Calculated properties

HSE06 predicts that ScLa2Cl9 in P6_3 has a volume of 30.8 Å³/atom.

r²SCAN predicts that TiLiOF3 in P1 has a volume of 13.0 Å³/atom.